| crystal | symmetry | case | functional | remark | conduction-band effective mass [m0] | experiment |
|---|---|---|---|---|---|---|
| monoclinic NaAgLi2H8N4 | C2, monoclinic | - | PBEsol | - | 0.56 | - |
| Cd2Sc2InGaO8 | C2/m | -3% biaxial strain in the (010) plane | rev-vdW-DF2 | - | 0.25 | - |
| monoclinic ScAlN2 | Cm, monoclinic | -1.5% biaxial strain in the (010) plane, other dimensions held | PBEsol | - | 1.23 | - |
| tetragonal BaAl2HfO6 | I-42m, tetragonal | - | optB86b-vdW | - | 1.69 | - |
| CsKAgBiBr6 | F-43m | - | PBEsol | - | 0.28 | - |
| monoclinic Cd2SSe | Pm, monoclinic | - | PBEsol | - | 0.08 | - |
| orthorhombic Nb2O5 | Pmmn, orthorhombic | - | LDA | - | 0.52 | Nb2O5 (α): electron mass = 4 m_e (oxygen-deficient, n-type, Seebeck effect) |
| hexagonal WMo3S8 | P-6m2, hexagonal | - | GFN1-xTB (tight binding) | doubtful: it relaxed to a cell whose proportions differ from the given one's by over 8% | 0.90 | - |
| orthorhombic Pb3HfTi2O9 | Cmmm, orthorhombic | - | r2SCAN+rVV10 | doubtful | 0.78 | - |
| monoclinic GeSi3O8 | C2/m, monoclinic | - | r2SCAN | - | 0.47 | - |
| cubic perovskite PbSnO3 | - | at 6 GPa | PBE | - | 0.26 | - |
| monoclinic Cs2LaLuS4 | C2/m, monoclinic | - | PBE | doubtful | 0.54 | - |
| Mg3ZnS2Se2 | P3m1 | - | mBJ | - | 0.32 | - |
| AlB6N7 | Fmm2 | - | GFN1-xTB (tight binding) | - | 0.88 | - |
| BaSnS2 | P21/c | - | r2SCAN | - | 0.66 | - |
| orthorhombic Al3B5N8 | Imm2, orthorhombic | at 1.5 GPa | r2SCAN | - | 0.86 | - |
| rhombohedral Ga3Al2P5 | R3m, rhombohedral | on the lattice of Ga3Al2As5 | PBEsol | - | 0.09 | - |
| 15R-SiC | R3m, rhombohedral | -1% biaxial strain in the (0001) plane | AM05 | - | 0.35 | unstrained SiC (15R, R3m): electron mass = 1 m_e |
| BaPbZr2O6 | Pmm2 | +3% biaxial strain in the (001) plane, other dimensions held | r2SCAN | doubtful | 0.78 | - |
| orthorhombic GaAl2B2As5 | Imm2, orthorhombic | - | PBEsol | doubtful: the gap is so narrow that the bands may be inverted | 0.36 | - |
| Bi3Sb3Te4Se2 | P3m1 | - | PBE | doubtful: the gap is so narrow that the bands may be inverted | 0.11 | - |
| tetragonal NaLiSe | P4/nmm, tetragonal | - | PBEsol | - | 0.25 | - |
| monoclinic Ga3AlN4 | Pm, monoclinic | +2.4% uniaxial strain along [010] | vdW-DF-C09 | - | 0.20 | - |
| tetragonal Ba3TiO5 | I4/mcm, tetragonal | +1% biaxial strain in the (110) plane | PBE | - | 1.41 | - |